Computed values

With r²SCAN, we obtain for Sr<sub>3</sub>AsN [Pnma] a net magnetic moment of 0.00 μB per atom.
With r²SCAN, we obtain for the (111) surface of Ca<sub>2</sub>ZnAlO<sub>3</sub>(PO<sub>4</sub>) [P2<sub>1</sub>] a surface energy of 1.02 J/m².
With r2SCAN+rVV10, we obtain for MgIn<sub>10</sub>Se<sub>10</sub>S<sub>6</sub> [P2/m] a volume of 24.9 Å³ per atom.
Calculations on Er<sub>6</sub>Mg<sub>23</sub>H [Fm-3m] (NSP calculation) with r²SCAN yield a formation energy of -0.06 eV per atom.
With r2SCAN+rVV10, we obtain for a Cu<sub>2</sub>CdSiS<sub>4</sub>(001) slab [I-42m] (remark: may be polar) a surface energy of 1.49 J/m².
Calculations on LaGaSb<sub>2</sub> [C222<sub>1</sub>] with r2SCAN+rVV10 yield a volume of 27.6 Å³ per atom.
With r²SCAN, we obtain for Cs<sub>3</sub>Ta<sub>2</sub>As<sub>4</sub>O<sub>12</sub>Cl [R-3m] a net magnetic moment of 0.00 μB per atom.
Calculations on Na<sub>3</sub>LuY<sub>2</sub>(P<sub>2</sub>S<sub>6</sub>)<sub>3</sub> [P1] with r2SCAN+rVV10 yield a volume of 23.1 Å³ per atom.
With HSE06, we obtain for Ca3(PO4)2 [R-3m] a computed band gap of 7.44 eV.
Calculations on NaAc<sub>2</sub>O<sub>2</sub> [I4/mmm] with r2SCAN+rVV10 yield a computed band gap of 0.00 eV.
With r²SCAN, we obtain for ZnGaAlGeN<sub>4</sub> [P2<sub>1</sub>] a density of 5.41 g/cm³, an energy above competing phases of 32 meV/atom and a cohesive energy of 4.57 eV/atom.
Calculations on CuGa<sub>3</sub>Te<sub>5</sub> [P2<sub>1</sub>3] with HSE06 yield a computed least direct gap of 1.64 eV.
With r²SCAN, we obtain for Ta<sub>3</sub>Nb<sub>2</sub>S<sub>2</sub> [I4/mmm] a net magnetic moment of 0.00 μB per atom.
Calculations on CsPb10ScHfO24 [Cm] with HSE06 yield a computed band gap of 1.90 eV.
With r2SCAN+rVV10, we obtain for As6O4Se5 [Pmn21] a shear modulus of 6 GPa and a Young's modulus of 17 GPa.
Calculations on CoAl<sub>32</sub>N<sub>31</sub> [P-43m] with r²SCAN yield a volume of 10.6 Å³ per atom.